{"compound": "Ag in place of one Si atom 0.6 Å below the Si-terminated hexagonal MoSi2(10-11) surface", "method": "BEEF-vdW on rescaled rev-vdW-DF2 geometries", "remark": "the same calculation in rev-vdW-DF2 missed its lab check on pure metals", "substitution energy of Ag for Si relative to bulk Ag and bulk Si [eV]": 0.86, "impurity segregation energy, E(this site) − E(same site type 4.5 Å deep) [eV]": -1.88}
{"compound": "single Hf_Si substitution 5.1 Å below the Si-terminated (021) surface of C49-TiSi₂", "system": "setting with a < c < b", "method": "RPBE on rescaled rev-vdW-DF2 geometries", "remark": "the same calculation in rev-vdW-DF2 missed its lab check on pure metals; the real surface would probably be partly covered by its own adatoms", "substitution energy of Hf for Si relative to bulk Hf and bulk Si [eV]": 1.87}
{"compound": "Ti₅Si₃(0001) slab with one Rh atom substituted at the Ti site 3.8 Å below its Si/Ti-terminated surface", "method": "r²SCAN+rVV10 on rescaled rev-vdW-DF2 geometries", "remark": "the same calculation in rev-vdW-DF2 missed its lab check on pure metals; the slab may have a lower magnetic state", "substitution energy of Rh for Ti relative to bulk Rh and bulk Ti [eV]": -0.19}
{"compound": "one hydrogen atom incorporated in delta-phase Ni₂Si at the silicon lattice site 3.1 Å below the (100) surface terminated by nickel", "system": "b shortest, a intermediate, c longest axis, H at the side of the vacancy, vacancy formation counted", "method": "BEEF-vdW on rescaled rev-vdW-DF2 geometries", "remark": "the same calculation in rev-vdW-DF2 missed its lab check on pure metals; the clean slab may be magnetic", "defect formation energy of substitutional H at Si site, referenced to gaseous ½ H₂ and elemental solid Si [eV]": 2.37}
{"compound": "NiSi(010) slab with one Sb atom substituted at the Si site 3.3 Å below its Ni/Si-terminated surface", "system": "lattice parameters b < a < c", "method": "r²SCAN+rVV10 on rescaled rev-vdW-DF2 geometries", "remark": "the same calculation in rev-vdW-DF2 missed its lab check on pure metals", "formation energy of substitutional Sb at the Si site relative to SbH₃(g) − 3/2 H₂(g) and Si(s) [eV]": 0.16, "impurity segregation energy, E(this site) − E(same site type 5.0 Å deep) [eV]": -0.09}
{"compound": "Pd in place of one Ti atom 1.3 Å below the Al-terminated Al3Ti(110) surface", "method": "r²SCAN+rVV10 on rescaled rev-vdW-DF2 geometries", "remark": "the same calculation in rev-vdW-DF2 missed its lab check on pure metals", "substitution energy of Pd for Ti relative to bulk Pd and bulk Ti [eV]": 0.28, "impurity segregation energy, E(this site) − E(same site type 4.0 Å deep) [eV]": 0.24}
{"compound": "Mo(111) with one Mo atom 0.7 Å below the surface replaced by Zr", "method": "rev-vdW-DF2", "remark": "this method missed its lab check on pure metals", "substitution energy of Zr for Mo relative to bulk Zr and bulk Mo [eV]": -0.31, "impurity segregation energy, E(this site) − E(same site type 5.2 Å deep) [eV]": -0.37}
{"compound": "P_W substitutional defect in amorphous Ta₄₀W₃₅Si₂₅", "system": "mean value over the sites sampled", "method": "RPBE on r²SCAN geometries", "remark": "not checked against measurements; a learned potential made the glass; only 2 sites gave a value", "energy of substitution with P and W chemical potentials taken from the bulk elements [eV]": -0.39}
{"compound": "Rh on one Ti site 0.2 Å below the TiN(100) surface", "method": "r²SCAN+rVV10 on rescaled rev-vdW-DF2 geometries", "remark": "the same calculation in rev-vdW-DF2 missed its lab check on pure metals", "substitution energy of Rh for Ti relative to bulk Rh and bulk Ti [eV]": 4.66, "impurity segregation energy, E(this site) − E(same site type 4.2 Å deep) [eV]": -1.16}
{"compound": "substitutional Rh on one Si site 1.9 Å below the Si-terminated NbSi₂(10-12) surface", "method": "rev-vdW-DF2", "remark": "this method missed its lab check on pure metals", "substitution energy of Rh for Si relative to bulk Rh and bulk Si [eV]": 0.88, "impurity segregation energy, E(this site) − E(same site type 4.1 Å deep) [eV]": -0.49}
{"compound": "one Pd atom filling a single Si vacancy in the top atomic layer of the Si-terminated (011) facet of IrSi", "system": "lattice parameters b < a < c", "method": "rev-vdW-DF2", "remark": "this method missed its lab check on pure metals", "substitution energy of Pd for Si relative to bulk Pd and bulk Si [eV]": 1.91}
{"compound": "P_Ti substitutional defect in amorphous Ti₄₂Si₈N₅₀", "system": "mean value over the sites sampled", "method": "PBEsol on r²SCAN geometries", "remark": "not checked against measurements; a learned potential made the glass", "energy of substitution with P and Ti chemical potentials taken from the bulk elements [eV]": 3.14}
{"compound": "TiSi(210) slab with one B atom substituted at the Ti site 0.4 Å below its Si/Ti-terminated surface", "system": "cell axes ordered b < c < a, B displaced from the lattice site after relaxation", "method": "r²SCAN+rVV10 on rescaled rev-vdW-DF2 geometries", "remark": "the same calculation in rev-vdW-DF2 missed its lab check on pure metals", "formation energy of substitutional B at the Ti site relative to BH₃(g) − 3/2 H₂(g) and Ti(s) [eV]": 1.58, "impurity segregation energy, E(this site) − E(same site type 5.1 Å deep) [eV]": -1.49}
{"compound": "RhAl(110) slab with one Pd atom substituted at the Rh site 2.3 Å below its Al/Rh-terminated surface", "method": "BEEF-vdW on rescaled rev-vdW-DF2 geometries", "remark": "the same calculation in rev-vdW-DF2 missed its lab check on pure metals", "substitution energy of Pd for Rh relative to bulk Pd and bulk Rh [eV]": 0.43, "impurity segregation energy, E(this site) − E(same site type 4.3 Å deep) [eV]": -0.23}
{"compound": "Li_Ti substitutional defect in amorphous Ti₄₂Si₈N₅₀", "system": "mean value over the sites sampled", "method": "PBEsol on r²SCAN geometries", "remark": "not checked against measurements; a learned potential made the glass", "energy of substitution with Li and Ti chemical potentials taken from the bulk elements [eV]": 1.27}
{"compound": "RuAl(110) slab with one S atom substituted at the Ru site 2.1 Å below its Al/Ru-terminated surface", "method": "r²SCAN+rVV10 on rescaled rev-vdW-DF2 geometries", "remark": "the same calculation in rev-vdW-DF2 missed its lab check on pure metals; the slab may have a lower magnetic state", "E_f(S_Ru) referenced to H₂S(g) − H₂(g) and solid Ru [eV]": 1.10, "impurity segregation energy, E(this site) − E(same site type 4.2 Å deep) [eV]": -0.46}
{"compound": "Zn_Ni in NiAl(100) (Al-terminated, site depth 4.3 Å)", "method": "rev-vdW-DF2", "remark": "this method missed its lab check on pure metals; the clean slab may be magnetic", "substitution energy of Zn for Ni relative to solid Zn and ferromagnetic bulk Ni [eV]": 1.59}
{"compound": "Li_Ru substitutional defect in amorphous Ru₈₀P₂₀", "system": "mean value over the sites sampled", "method": "RPBE on r²SCAN geometries", "remark": "not checked against measurements; a learned potential made the glass", "energy of substitution with Li and Ru chemical potentials taken from the bulk elements [eV]": -0.10}
{"compound": "ferromagnetic Ni(100) with one Ni atom at a depth of 3.4 Å replaced by Br", "method": "rev-vdW-DF2", "remark": "this method missed its lab check on pure metals", "substitution energy with Br referenced to HBr(g) − ½ H₂(g) and Ni to ferromagnetic bulk Ni [eV]": 2.57, "impurity segregation energy, E(this site) − E(same site type 5.2 Å deep) [eV]": 0.01}
{"compound": "Li on Ti's site in amorphous TiSi", "system": "mean over sites", "method": "r²SCAN", "remark": "not checked against measurements; a learned potential made the glass", "energy of substitution with Li and Ti chemical potentials taken from the bulk elements [eV]": 1.09}
{"compound": "Zn_Ti substitutional defect in amorphous TiB₂", "system": "mean value over the sites sampled", "method": "RPBE on r²SCAN geometries", "remark": "not checked against measurements; a learned potential made the glass", "energy of substitution with Zn and Ti chemical potentials taken from the bulk elements [eV]": 2.60}
{"compound": "Ti(0001) with one Ti atom 2.2 Å below the surface replaced by Zr", "method": "BEEF-vdW on rescaled rev-vdW-DF2 geometries", "remark": "the same calculation in rev-vdW-DF2 missed its lab check on pure metals; magnetic, but relaxed without spin", "substitution energy of Zr for Ti relative to bulk Zr and bulk Ti [eV]": 0.27, "impurity segregation energy, E(this site) − E(same site type 4.5 Å deep) [eV]": 0.07}
{"compound": "substitutional Zr on one Si site 3.1 Å below the Si-terminated PtSi(011) surface", "system": "lattice parameters b < a < c", "method": "BEEF-vdW on rescaled rev-vdW-DF2 geometries", "remark": "the same calculation in rev-vdW-DF2 missed its lab check on pure metals", "substitution energy of Zr for Si relative to bulk Zr and bulk Si [eV]": -0.16, "impurity segregation energy, E(this site) − E(same site type 5.1 Å deep) [eV]": -0.50}
{"compound": "Y_Ni substitutional defect in amorphous Ni₅₀Zr₅₀", "system": "mean value over the sites sampled", "method": "r²SCAN", "remark": "not checked against measurements; a learned potential made the glass; only 2 sites gave a value", "energy of substitution with Y and Ni chemical potentials taken from the bulk elements [eV]": 2.41}
{"compound": "one Ti atom filling a single Si vacancy in the top atomic layer of the Si-terminated (021) facet of ZrSi₂", "system": "c shortest, b longest axis (c < a < b)", "method": "BEEF-vdW on rescaled rev-vdW-DF2 geometries", "remark": "the same calculation in rev-vdW-DF2 missed its lab check on pure metals; magnetic, but relaxed without spin", "substitution energy of Ti for Si relative to bulk Ti and bulk Si [eV]": 1.50, "impurity segregation energy, E(this site) − E(same site type 5.6 Å deep) [eV]": 0.42}
{"compound": "Li on W's site in amorphous W64B20N16", "system": "mean over sites", "method": "r²SCAN", "remark": "not checked against measurements; a learned potential made the glass", "energy of substitution with Li and W chemical potentials taken from the bulk elements [eV]": 0.40}
{"compound": "Be on W's site in amorphous W64B20N16", "system": "mean over sites", "method": "RPBE on r²SCAN geometries", "remark": "not checked against measurements; a learned potential made the glass", "energy of substitution with Be and W chemical potentials taken from the bulk elements [eV]": 0.46}
{"compound": "Pt in place of one Ru atom 0.3 Å below the Ru(10-11) surface", "method": "rev-vdW-DF2", "remark": "this method missed its lab check on pure metals", "substitution energy of Pt for Ru relative to bulk Pt and bulk Ru [eV]": -0.73, "impurity segregation energy, E(this site) − E(same site type 4.4 Å deep) [eV]": -0.71}
{"compound": "Al/Co-terminated CoAl(110) with one outermost Al atom replaced by Sc", "method": "r²SCAN+rVV10 on rescaled rev-vdW-DF2 geometries", "remark": "the same calculation in rev-vdW-DF2 missed its lab check on pure metals; the slab may have a lower magnetic state", "substitution energy of Sc for Al relative to bulk Sc and bulk Al [eV]": -0.04, "impurity segregation energy, E(this site) − E(same site type 4.1 Å deep) [eV]": -0.97}
{"compound": "Si_Zr substitutional defect in amorphous Ni₅₀Zr₅₀", "system": "mean value over the sites sampled", "method": "r²SCAN", "remark": "not checked against measurements; a learned potential made the glass; only 2 sites gave a value", "energy of substitution with Si and Zr chemical potentials taken from the bulk elements [eV]": -0.85}
{"compound": "substitutional Ir atom in the top layer of Rh(110)", "method": "r²SCAN+rVV10 on rescaled rev-vdW-DF2 geometries", "remark": "the same calculation in rev-vdW-DF2 missed its lab check on pure metals", "substitution energy of Ir for Rh relative to bulk Ir and bulk Rh [eV]": 0.26, "impurity segregation energy, E(this site) − E(same site type 5.2 Å deep) [eV]": 0.31}
{"compound": "Be_Zr substitutional defect in amorphous Ru₅₀Zr₅₀", "system": "mean value over the sites sampled", "method": "PBEsol on r²SCAN geometries", "remark": "not checked against measurements; a learned potential made the glass; only 1 site gave a value", "energy of substitution with Be and Zr chemical potentials taken from the bulk elements [eV]": 1.78}